First-principles data

crystal, case, theory, remark, result
clean Si(001)-2×1, "band of the antisymmetric B-H stretch of BH2 bonded to two Ge (one mode per cell) at the reacting site after the step BH3(g) → BH2* + H* (at the two atoms of one dimer (bare Ge and bare Ge)), 2.4 nm² cell", GGA-PBEsol, "not checked against measurements; the product may have lower forms; rough, from few k-points", "infrared intensity per cell, sum of the two in-plane polarizations 20 km/mol"
"bare α-quartz SiO2(0001), closed by siloxane bridges", "band of the antisymmetric C-H stretch of CH3 bonded to N (the highest in wavenumber of 4 such; one mode per cell) at the reacting site after the step Hf(NEtMe)4 → Hf(NEtMe)3* + NEtMe*, 1.4 nm² surface cell", r²SCAN+rVV10, not checked against measurements; the product may have lower forms, IR intensity per cell from the dynamic dipole normal to the surface 2.1 km/mol
AlN(10-10) with 1 ML NH2 atop surface Al and 1 ML H atop surface N (one per site), "band of the symmetric Si-C stretch of CH3 bonded to Si (mixed with the wag of NH2 bonded to Al; one mode per cell) at the reacting site after the step N-H* + SiMe3(NMe2) → N-SiMe3* + HNMe2, 0.9 nm² surface cell", GGA-PBEsol, "not checked against measurements; the product may have lower forms; less sure, as it couples to atoms that were held; rough, from few k-points", "infrared intensity per cell, sum of the two in-plane polarizations 110 km/mol"
(111)-oriented bixbyite In2O3 with a hydroxylated surface (bridging OH: 3.4 nm⁻²), "band of the antisymmetric Hf-Cl stretch of Cl bonded to Hf (mixed with the skeletal bend at In bonded to six O; antisymmetric In-O stretch of OH bonded to three In; the lower in wavenumber of 2 such; one mode per cell) at the reacting site after the step O-H* + HfCl4 → O-HfCl3* + HCl, 1.8 nm² surface cell", GGA-PBEsol, "not checked against measurements; the product may have lower forms; less sure, as it couples to atoms that were held", IR intensity per cell from the dynamic dipole normal to the surface 0.8 km/mol
"SH/H-terminated Ge(100)-(2×1) (one of each per dimer, all SH on the same side of the dimer row)", "band of the Ge-S stretch of SH bonded to Ge (mixed with the motion of the slab's own bonds; 4 modes per cell), 1.3 nm² surface cell", GGA-PBEsol, "not checked against measurements; rough, from few k-points", "infrared intensity per cell, sum of the two in-plane polarizations 83 km/mol"
H-terminated 4H-SiC(0001) (one H per surface Si atom), "band of the Si-H stretch of SiH bonded to three C (3 modes per cell) at the reacting site after the step Si-H* + SiMe3(NMe2) → Si-SiMe3* + HNMe2, 1.0 nm² surface cell", GGA-PBEsol, "not checked against measurements; the product may have lower forms; rough, from few k-points", "infrared intensity per cell, sum of the two in-plane polarizations 8.9 km/mol"
OH-terminated amorphous HfO2 (6.7 OH nm⁻²), "band of the antisymmetric Hf-O stretch of OH bonded to two Hf (one mode per cell), 1.2 nm² surface cell", GGA-PBEsol, "not checked against measurements; one small patch, and a learned potential made the glass; less sure, as it couples to atoms that were held; rough, from few k-points", "infrared intensity per cell, sum of the two in-plane polarizations 640 km/mol"
β-Si3N4(0001) with 6.0 NH2 and 6.0 NH per nm², "band of the symmetric N-H stretch of hydrogen-bonded NH2 bonded to two Si (one mode per cell) at the reacting site after the step N-MoF5* + NH3 → N-MoF4(NH2)* + HF (earlier: MoF6 binds at N-H and loses F as HF; one surface proton had also moved), 1.5 nm² cell", GGA-PBEsol, "not checked against measurements; the product may have lower forms; rough, from few k-points", "infrared intensity per cell, sum of the two in-plane polarizations 1200 km/mol"
"hydroxylated α-Al2O3(0001), with 15.3 bridging OH per nm²", "band of the C-H stretch of CH bonded to two C and Hf (the higher in wavenumber of 2 such; 4 modes per cell) at the reacting site after the step O-H* + Hf(MeCp)2Me(OMe) → O-Hf(MeCp)2(OMe)* + CH4, 1.4 nm² cell", r²SCAN+rVV10, not checked against measurements; the product may have lower forms, IR intensity per cell from the dynamic dipole normal to the surface 5.0 km/mol
clean Mo(110), "band of the twist of CH2 bonded to C and S (mixed with the rock of CH3 bonded to C; one mode per cell) at the reacting site after the step EtSH → SEt* + H* (EtSH dissociates at a bond to H), 1.1 nm² surface cell", GGA-PBEsol, not checked against measurements; the product may have lower forms, IR intensity per cell from the dynamic dipole normal to the surface 0.3 km/mol